EAM (force field) predicts that Ta2Ag (I4/mcm) has an elastic constant C44 of 65.79 GPa and a Poisson's ratio (Hill) of 0.377.